Simulation summary

compound & space group & case & experiment & functional & remark & result \\
\hline
tetragonal Hg2Mo2NiIr3 & No. 107 & - & - & r2SCAN meta-GGA & - & mean atomic volume 15.5 Å^3/atom \\
cubic FeCoNiAl & No. 216 & manganese atom occupying a cobalt lattice site, 1-in-8 replacement & - & r2SCAN meta-GGA & - & substitution energy 0.51 eV \\
Pb3S2Te & P-1 & neutral Pb vacancy (next to 3 S and 3 Te), 24-atom cell, from the pure elements & - & r²SCAN+SOC & doubtful: it includes the strain energy of another functional's geometry & defect formation enthalpy ΔHf 1.86 eV \\
monoclinic Li4Al2GaBSe8 & No. 5 & - & - & TASK & - & harmonic average of the effective mass of holes over crystal directions 0.632 m0 \\
cubic Pd3Sn2S2 & No. 199 & bismuth atom occupying a tin lattice site, 1-in-8 replacement & - & PET-OMat-S (machine-learned potential) & - & substitution energy 0.31 eV \\
cubic ZnTe & No. 216 & - & formation enthalpy -30 kcal/mol (298 K) & HSE06 hybrid DFT & - & enthalpy of formation -0.62 eV per atom \\
tetragonal YbCr2Si2 (100) & No. 139 & 3.7 Å thick & - & mBEEF & doubtful: the result may owe much to the strain of another method's geometry; 4f moments left out & magnetic moment 0.38 μB per atom \\
tetragonal Ag2ZnSiO4 (100) & No. 82 & 12.4 Å thick & - & MS0 & - & ionization energy 6.32 eV \\
orthorhombic Lu2HfIn5 & No. 65 & - & - & OFR2 & doubtful: it includes the strain energy of another functional's geometry & energy of mixing ΔE_mix (reference states: Lu3In5 and Hf3In5, both in space group Cmmm) 15.10 meV/atom \\
orthorhombic K2LiAs & No. 63 & neutral missing arsenic atom, pure-element reservoirs, 32-atom supercell & - & DFT-LDA & doubtful: it includes the strain energy of another functional's geometry & defect formation enthalpy ΔHf 2.79 eV \\
Hf4FeGa & P4/mcc & (101) surface, 8.3 Å film & - & MACE-MPA-0 (machine-learned potential) & - & γ_surf 1.77 J/m2 \\
tetragonal RbAgBr3 & No. 87 & - & - & DFT-LDA & - & density of states within about 0.4 eV of the Fermi energy 0.269 states/eV per atom \\
monoclinic In2GaBP4 & No. 6 & neutral gallium antisite on the indium site (site 1 of 2), 32 atoms per supercell & - & MS1 & - & calculated widest band gap in the vicinity of the Fermi level 0.734 eV; calculated ε(lowest unoccupied) − ε(highest occupied) 0.734 eV \\
Cd2ZnS2Te & P3m1 & Ga substituting for Cd (next to 4 S), 1 in 8 & - & SG4 & - & calculated ε(lowest unoccupied) − ε(highest occupied) 0.000 eV \\
hexagonal BiSF (11-20) & No. 186 & 4.0 Å thick & - & r2SCAN meta-GGA & - & EA 3.20 eV \\
Ruddlesden-Popper Ba2ZrO4 & No. 139 & silver atom occupying a zirconium lattice site, 1-in-5 replacement & - & WC & doubtful: it includes the strain energy of another functional's geometry & substitution energy 11.45 eV \\
tetragonal Pt4Si & No. 129 & - & - & DFT (PBEsol) & - & elastic constant C44 71.57 GPa; Poisson's ratio νH in the Hill approximation 0.359; aggregate compressional wave velocity VP 4.480 km/s; shear sound speed (polycrystalline) 2.102 km/s; θD^el 284.5 K \\
VMo2 & C2/m & - & - & PET-MAD-S 1.6 (machine-learned potential) & - & enthalpy of formation -0.14 eV per atom \\
tetragonal ordered Ba0.5Ca0.5Te2 & No. 125 & - & - & DFT-LDA & doubtful: the gap is so narrow that the bands may be crossed or inverted & calculated direct gap Eg,dir 0.897 eV \\
orthorhombic Sc3CuO & No. 63 & - & - & HSE12 & - & density of states within about 0.4 eV of the Fermi energy 0.527 states/eV per atom \\
hexagonal BaAg2Al & No. 194 & gold atom occupying a silver lattice site, 1-in-16 replacement & - & r2SCAN meta-GGA & - & density of states within about 0.4 eV of the Fermi energy 0.513 states/eV per atom \\
AgGa2Se4 & I-4 & Cd substituting for Ga (site 2 of 2), 1 in 10 & - & DFT-LDA & doubtful: it includes the strain energy of another functional's geometry & substitution energy 1.08 eV \\
monoclinic Pd5AuIn6 (001) & No. 10 & 20.9 Å thick & - & DFT (PBEsol) & - & calculated band gap 0.00 eV \\
orthorhombic Sc4In3N7 & No. 44 & lead atom occupying an indium lattice site (site 3 of 3), 1-in-6 replacement & - & r²SCAN+rVV10 & - & calculated widest band gap in the vicinity of the Fermi level 0.856 eV; calculated ε(lowest unoccupied) − ε(highest occupied) 0.000 eV \\